{"compound": "tetragonal TaNbSe₈", "space_group": "P422", "method": "PBEsol", "volume [Å³/atom]": 22.0}
{"compound": "Sc4Rh8TlInAl2", "space_group": "I4/mmm", "method": "PBEsol", "volume [Å³/atom]": 15.4}
{"compound": "Mg3IrCu2", "space_group": "P-3m1", "method": "SevenNet-l3i5 (machine-learned potential)", "volume [Å³/atom]": 15.3}
{"compound": "monoclinic Y₆AsN₂S₂", "space_group": "C2/m", "method": "r²SCAN", "volume [Å³/atom]": 20.4}
{"compound": "rhombohedral La₂Co₃Ir", "space_group": "R-3m", "method": "HSE06", "volume [Å³/atom]": 16.3}
{"compound": "orthorhombic Ti₃MoPt", "space_group": "Cmcm", "method": "r²SCAN", "volume [Å³/atom]": 15.6}
{"compound": "tetragonal Ta₃Si", "space_group": "I-4", "method": "r²SCAN", "volume [Å³/atom]": 16.8}
{"compound": "monoclinic MnPtNi₄", "space_group": "P2/m", "method": "PET-OMat-S (machine-learned potential)", "volume [Å³/atom]": 12.0}
{"compound": "orthorhombic NaAcPb₂Se₂S₂", "space_group": "Imm2", "method": "PBEsol", "volume [Å³/atom]": 27.4}
{"compound": "triclinic Mg₂ZnCoF₈", "space_group": "P-1", "method": "PBEsol", "volume [Å³/atom]": 11.3}
{"compound": "cubic dicesium uranium hexabromide", "space_group": "Fm-3m", "method": "r²SCAN", "volume [Å³/atom]": 39.0}
{"compound": "orthorhombic Cd₂OS", "space_group": "Cmc2₁", "method": "PET-MAD-S 1.6 (machine-learned potential)", "volume [Å³/atom]": 19.0}